[PBE+rVV10L] α-cristobalite O2Si (001) surface (#96), 5.3 Å slab: theoretical band gap = 3.2 eV [experiment: bulk O2Si (amorphous, fused silica): band gap = 9.0 eV (298 K)]